Simulation summary

Within HSE06+rVV10 on r²SCAN+rVV10 geometries, one Sr atom on free-standing monolayer 1H-MoSe2 with one Mo vacancy (remark: not checked against measurements; a trap on the path costs more to leave; leaving the opening costs more) is found to have an E_b for penetration through the sheet, from the landing site of 0.62 eV.